DFT results

Within r²SCAN+rVV10, Cs3TmBi2S6 (C2/m, monoclinic) is found to have an electron occupation of the 5p subshell per cesium atom of 6.0, a VBM-referenced center of mass of the occupied Cs 5p partial DOS of -8.31 eV, an electron occupation of the 5d subshell per thulium atom of 1.8, an electron occupation of the 6s subshell per bismuth atom of 2.0, a VBM-referenced center of mass of the occupied Bi 6s partial DOS of -9.54 eV and an electron occupation of the 6p subshell per bismuth atom of 2.1.
Within r²SCAN, Mg6Pb2Ge (Immm, orthorhombic) is found to have an electron occupation of the 4p subshell per germanium atom of 4.6 and a VBM-referenced center of mass of the occupied Ge 4p partial DOS of -2.72 eV.
Li4PbTiO6 (C2, monoclinic) was studied in r²SCAN, where its electron occupation of the 2p subshell per oxygen atom equals 5.1 and its VBM-referenced center of mass of the occupied O 2p partial DOS equals -1.74 eV.
Within r²SCAN, Sr2CeZnS5 (Cmc2_1, orthorhombic) is found to have an electron occupation of the 5d subshell per cerium atom of 2.2, an electron occupation of the 4f subshell per cerium atom of 1.0, a VBM-referenced center of mass of the occupied Ce 4f partial DOS of -1.00 eV, an electron occupation of the 3d subshell per zinc atom of 10, a VBM-referenced center of mass of the occupied Zn 3d partial DOS of -6.00 eV and an electron occupation of the 3p subshell per sulfur atom of 5.0.
Within r²SCAN+rVV10, C2H8N2O3Pt (P2_12_12_1, orthorhombic) is found to have an electron occupation of the 2p subshell per nitrogen atom of 4.3, a VBM-referenced center of mass of the occupied N 2p partial DOS of -6.75 eV, an electron occupation of the 1s subshell per hydrogen atom of 0.5, a VBM-referenced center of mass of the occupied H 1s partial DOS of -7.06 eV, an electron occupation of the 5d subshell per platinum atom of 8.5 and a VBM-referenced center of mass of the occupied Pt 5d partial DOS of -1.53 eV.
LaRhAl (Pnma, orthorhombic) was studied in r²SCAN, where its electron occupation of the 5d subshell per lanthanum atom equals 2.3, its occupied La 5d band center relative to the Fermi level equals -2.28 eV, its electron occupation of the 4f subshell per lanthanum atom equals 0.2, its occupied La 4f band center relative to the Fermi level equals -1.77 eV, its electron occupation of the 4d subshell per rhodium atom equals 8.4 and its occupied Rh 4d band center relative to the Fermi level equals -2.57 eV.
davidlloydite (Zn3(AsO4)2·4H2O) was studied in r²SCAN, where its electron occupation of the 3d subshell per zinc atom equals 9.9, its VBM-referenced center of mass of the occupied Zn 3d partial DOS equals -3.70 eV, its electron occupation of the 1s subshell per hydrogen atom equals 0.4, its VBM-referenced center of mass of the occupied H 1s partial DOS equals -6.81 eV, its electron occupation of the 4s subshell per arsenic atom equals 0.5 and its VBM-referenced center of mass of the occupied As 4s partial DOS equals -8.39 eV.
Within r²SCAN, LaNiPdZn (R3m, rhombohedral) is found to have an electron occupation of the 5d subshell per lanthanum atom of 2.3, an occupied La 5d band center relative to the Fermi level of -2.32 eV, an electron occupation of the 4f subshell per lanthanum atom of 0.2, an occupied La 4f band center relative to the Fermi level of -1.97 eV, an electron occupation of the 3d subshell per nickel atom of 9.0 and an occupied Ni 3d band center relative to the Fermi level of -1.53 eV.
Within r²SCAN, FePd4Ag (Pmmm, orthorhombic) is found to have an electron occupation of the 3d subshell per iron atom of 6.4, an occupied Fe 3d band center relative to the Fermi level of -3.81 eV, an electron occupation of the 4d subshell per palladium atom of 9.4, an occupied Pd 4d band center relative to the Fermi level of -2.57 eV, an electron occupation of the 4d subshell per silver atom of 9.8 and an occupied Ag 4d band center relative to the Fermi level of -4.39 eV.
Within r²SCAN+U, MgV2O5 (Cmcm) is found to have an electron occupation of the 3d subshell per vanadium atom of 3.0, a VBM-referenced center of mass of the occupied V 3d partial DOS of -3.52 eV, an electron occupation of the 2p subshell per oxygen atom of 5.0 and a VBM-referenced center of mass of the occupied O 2p partial DOS of -4.00 eV.
Within r²SCAN, MgCu14Ga (Amm2, orthorhombic) is found to have an electron occupation of the 3d subshell per copper atom of 9.8, an occupied Cu 3d band center relative to the Fermi level of -3.10 eV, an electron occupation of the 4s subshell per gallium atom of 1.4, an occupied Ga 4s band center relative to the Fermi level of -7.26 eV, an electron occupation of the 4p subshell per gallium atom of 3.1 and an occupied Ga 4p band center relative to the Fermi level of -4.01 eV.
Within r²SCAN, La4RuPt (C2/c, monoclinic) is found to have an electron occupation of the 5d subshell per lanthanum atom of 2.1, an occupied La 5d band center relative to the Fermi level of -1.82 eV, an electron occupation of the 4f subshell per lanthanum atom of 0.2, an occupied La 4f band center relative to the Fermi level of -1.95 eV, an electron occupation of the 4d subshell per ruthenium atom of 7.3 and an occupied Ru 4d band center relative to the Fermi level of -2.18 eV.